First-principles data

Calculations on the reaction As-As + HCl → As-Cl + H-As of one molecule with one As-As bond in As2Se3 (amorphous) (at one 2.55 Å bond picked for a low transition state, with the attacked As bonded to 2 Se and 1 As, and the leaving As to 1 Se and 2 As at angles of 85° and 101° to the bond, at the transition state) with r²SCAN+rVV10 (remark: a learned potential made the glass; the highest of 2 saddles; a higher saddle may lie on the way) yield a Bader effective charge of the As being attacked of 0.67 e, a leaving As Bader charge of 0.46 e, a Bader charge of the chlorine from the molecule of -0.53 e and an AIM charge on the hydrogen atom being transferred of -0.19 e.